PBEsol with spin-orbit coupling run on Si2Se (space group Pmmn) finished: Eg (PBEsol+SOC) = 0.00 eV